First-principles data

| Formula | Space group | System | Method | Remark | Result | experiment |
|---|---|---|---|---|---|---|
| (001)-oriented Pt₂NiCu₃ surface | I4₁/amd | 5.5 Å thick film | DFT-PBEsol | - | electron work function 5.35 eV | - |
| rutile SnO₂ | P4₂/mnm | Zr(Sn), 1 out of 8 | hybrid DFT (HSE06) | - | calculated maximum bandgap in the neighbourhood of the Fermi energy 3.233 eV; calculated energy gap between occupied and unoccupied states 3.233 eV | SnO2 (P42/mnm): band gap 3.5 eV (n-type electrode) |
| MoSiGe | P3₂12 | - | vdW-DF3-opt1 | doubtful: the gap is so narrow that the bands may be crossed or inverted | calculated energy band gap 0.02 eV | - |
| Na5MoNO4 | Cmcm | C substituting for N, 1 in 4 | DFT-PBEsol | - | energy of substitution 4.01 eV | - |
| RbAgBr₃ | I4/m | neutral Oᵢ, supercell of 30 atoms | mTASK | - | near-Fermi-level density of states (DOS, window half-width ≈ 0.4 eV) 0.223 states/eV per atom | - |
| BeSe | P4/nmm | - | r2SCAN+D3(BJ) | - | lattice parameter a 3.621 Å; lattice constant c 5.621 Å | - |
| CsRb₂IrO₄ | I4̄m2 | N(O), 1 out of 16 | hybrid DFT (HSE06) | - | calculated maximum bandgap in the neighbourhood of the Fermi energy 1.667 eV; calculated energy gap between occupied and unoccupied states 1.667 eV; total spin magnetic moment of the cell 7 μB; largest atomic spin magnetic moment 0.972 μB | - |
| V₃Mo₅N₈ | P2/m | neutral Vac(V) (site 1 of 2), supercell of 32 atoms | DFT-PBEsol | - | near-Fermi-level density of states (DOS, window half-width ≈ 0.4 eV) 0.360 states/eV per atom; near-E_F spin polarization 4.50 %; total spin magnetic moment of the cell 0.384 μB; largest atomic spin magnetic moment 0.453 μB | - |
| Cu₃AsS₄ | I4̄2m | Au(As), 1 out of 4 | hybrid DFT (HSE06) | - | near-Fermi-level density of states (DOS, window half-width ≈ 0.4 eV) 0.218 states/eV per atom | - |
| CsRb₃Au₄O₄ | Imm2 | - | DFT-PBEsol | - | polycrystalline shear wave velocity 1.284 km/s; elastic Debye temperature θ_D 147.9 K | - |
| Ti₄Al | C2/c | Sn(Al), 1 out of 6 | DFT-PBEsol | - | energy of substitution -0.40 eV | - |
| Zr₆MnSn₂ | P6̄2m | - | r2SCAN+SOC | - | near-Fermi-level density of states (DOS, window half-width ≈ 0.4 eV) 0.960 states/eV per atom | - |